First-principles data

compound & symmetry & case & theory & remark & result & experiment \\
\hline
indium phosphide (InP) & - & (1 1 0) surface plane, t$_{film}$ = 6.2 Å & LDA & - & E$_{vac}$ − E$_{VBM}$ 5.36 eV & ionisation energy 5.77 eV (single crystal, (110) face, 1x1 surface) \\
Pb5S3SeTe & R3m & - & PET-OMat-S (machine-learned potential) & - & ΔE$_{f}$ -0.52 eV per atom & - \\
CdSn2Te3 & P-3m1 & (10-10) surface, 3.9 Å film & PBE & - & surface energy per unit area 0.29 J m-2 & - \\
Nb-Mo compound NbMo & Cmmm & (0 1 0) surface plane, t$_{film}$ = 13.6 Å & PBEsol & - & N(E) within ~0.2 eV of E$_{F}$ 0.780 states/eV per atom & - \\
HfZrO4 & Pmmn & neutral Zr-on-Hf antisite, 48-atom cell, from the pure elements & MACE-MPA-0+D3(BJ) (machine-learned potential) & - & formation enthalpy 0.62 eV & - \\
C & Fd-3m & (111) surface, 8.2 Å film, hydrogen-capped & HSE06 & - & conduction band minimum below the vacuum level 0.79 eV & - \\
SnWO5 & Pmc21 & - & LDA & doubtful & hole effective mass (harmonic mean over directions) 2.637 m_0 & - \\
mercury telluride (HgTe) & P3$_{2}$21 & substitutional Se impurity at the Te site (SeTe), 1 in every 12 substituted & PET-OMAD-S (machine-learned potential) & - & substitutional energy -0.11 eV & - \\
yttrium gallium indium nitride (Y$_{2}$GaInN$_{4}$) & R$\bar{3}$m & (11$\bar{2}$0) surface plane, t$_{film}$ = 8.4 Å & r²SCAN & - & average nearest-neighbor distance 2.127 Å; separation of the film's two opposite outermost atomic planes 7.065 Å; min. internuclear distance 1.966 Å & - \\
Ir-Rh-Pt compound IrRhPt$_{6}$ & P$\bar{6}$m2 & neutral O interstitial (O$_\text{i}$), 24-atom simulation cell & PBEsol & - & N(E) within ~0.4 eV of E$_{F}$ 1.390 states/eV per atom & - \\
ZnSiCS & R3m & (11$\bar{2}$0) surface plane, t$_{film}$ = 9.9 Å & PBEsol & - & surface energy per unit area 0.91 J m-2 & - \\
tantalum sulfide (TaS$_{2}$) & - & atomically thin sheet & PBEsol & - & N(E) within ~0.4 eV of E$_{F}$ 0.443 states/eV per atom & - \\